Calculated properties

We ran GGA-PBEsol on a neutral Al-on-Pt antisite in Sr3Pt4Al4 (I-42m) (33-atom cell) and found that its mean density of states in a window of roughly ±0.4 eV centred on E_F is 0.455 states/eV per atom. When FeSeS (P2/m) is calculated with HSE12s, the calculated bandgap energy is 1.46 eV. We ran GGA-PBEsol on CrIrCo2 (Cmcm) and found that its mean density of states in a window of roughly ±0.2 eV centred on E_F is 0.994 states/eV per atom, its DOS spin polarization near E_F is 5.47 % and its maximum site-projected spin moment is 0.426 Bohr magnetons. When K2NiF4-type Ba2ZrO4 is calculated with HISS, the calculated largest E_g near the Fermi energy is 5.472 eV and the calculated energy gap between occupied and unoccupied states is 5.472 eV. We ran HISS+SOC on the (010) surface plane of Ba2HgO2Br2 (No. 12) (d_slab = 8.5 Å) and found that its ionisation energy is 6.50 eV. When an isolated sheet of Sr2TeBr2 (No. 166) (3-layer stack) is calculated with r²SCAN, the E_vac − E_CBM is 2.81 eV. When In substituting for Ta (site 1 of 2) in 6R-TaS2 (R3m) (1 in 8) is calculated with TM (remark: doubtful: it includes the strain energy of another functional's geometry), the substitutional energy is 2.83 eV. When NbSi7N8O4 (No. 1) (intermediate pair configuration) is calculated with PBEsol+SOC, the net spin magnetic moment per cell is 1.996 Bohr magnetons, the maximum site-projected spin moment is 0.703 Bohr magnetons and the maximum absolute local orbital moment is 0.026 Bohr magnetons.